First-principles data

compound, space group, case, theory, remark, result
cubic ZnS, -, "Ag-on-Zn substitution next to a Cl-on-S substitution, charge 0, atom: Cl with 3 Zn at 2.47 Å and 1 Ag at 2.83 Å, part of the defect", HSE06 ΔSCF on r²SCAN geometries, "such values missed their lab check, which had only other elements", core-level Cl 2p binding-energy shift (relative to Cl on S's site at charge +1) -0.58 eV
2H-MoS2, P63/mmc, "Cl-on-S substitution next to a N-on-S substitution, 2H polytype, at the measured lattice, charge 0, atom: Cl with 3 Mo at 2.52 Å, 1 N at 2.75 Å and 6 S at 3.18 to 3.19 Å, part of the defect", r²SCAN ΔSCF, "such values missed their lab check, which had only other elements", core-level Cl 2p binding-energy shift (relative to Cl on S's site at charge +1) -0.92 eV; initial-state part of the Cl 2p shift (relative to Cl on S's site at charge +1) -0.87 eV; final-state (screening) part of the Cl 2p shift (relative to Cl on S's site at charge +1) -0.05 eV